DFT results

NiAu2Sn4 (R-3m, No. 166) was studied in r²SCAN, where its electronic density of states N(E_F) with SO coupling equals 0.44 per eV per atom.
Within r²SCAN, HfV2 (I4/mmm, No. 139) is found to have an electronic density of states N(E_F) with SO coupling of 0.90 per eV per atom and a cohesion energy calculated with SO coupling of 5.09 eV atom⁻¹.
Ba2Au2Bi (Immm, No. 71) was studied in r2SCAN+rVV10, where its electronic density of states N(E_F) with SO coupling equals 0.38 per eV per atom.
Hf2Ru3In (P4/mmm) was studied in r²SCAN, where its electronic density of states N(E_F) with SO coupling equals 0.36 per eV per atom.
Ag9Ga2Sn (P4/mmm, No. 123) was studied in r²SCAN, where its electronic density of states N(E_F) with SO coupling equals 0.31 per eV per atom.
Within r²SCAN, Hf2CoGa (P21/m) is found to have an electronic density of states N(E_F) with SO coupling of 0.51 per eV per atom.
Within r2SCAN+rVV10, BaTe3 (Pmm2, No. 25) is found to have an electronic density of states N(E_F) with SO coupling of 0.17 per eV per atom.
Within r²SCAN, SrCaAu2Ge2 (P-3m1, No. 164) is found to have an electronic density of states N(E_F) with SO coupling of 0.37 per eV per atom.
Experimentally, Pt (fcc, Fm-3m) has a cohesive energy of 564 kJ/mol, or 5.85 eV per atom. Within r²SCAN, Pt (I4/mmm, No. 139) is found to have an electronic density of states N(E_F) with SO coupling of 1.08 per eV per atom and a cohesion energy calculated with SO coupling of 5.14 eV atom⁻¹.
Ta7Mn6 (R-3m, No. 166) was studied in r²SCAN, where its electronic density of states N(E_F) with SO coupling equals 0.82 per eV per atom and its cohesion energy calculated with SO coupling equals 5.62 eV atom⁻¹.
Within r²SCAN, Pd3PtAu2 (Cmmm, No. 65) is found to have an electronic density of states N(E_F) with SO coupling of 1.05 per eV per atom.
Within r²SCAN, Hf5FeZn4 (P4/mmm, No. 123) is found to have an electronic density of states N(E_F) with SO coupling of 0.36 per eV per atom and a cohesion energy calculated with SO coupling of 4.29 eV atom⁻¹.
Within r²SCAN, TiPtCuZn (F-43m, No. 216) is found to have an electronic density of states N(E_F) with SO coupling of 0.69 per eV per atom and a cohesion energy calculated with SO coupling of 4.34 eV atom⁻¹.
Ni3RhTe8 (C2/m, No. 12) was studied in r2SCAN+rVV10, where its electronic density of states N(E_F) with SO coupling equals 0.45 per eV per atom.
Within r²SCAN, La2Co2Sn (C2/c, No. 15) is found to have an electronic density of states N(E_F) with SO coupling of 0.66 per eV per atom.
Within r²SCAN, CaTiIr2Ga (I-4m2) is found to have an electronic density of states N(E_F) with SO coupling of 0.54 per eV per atom.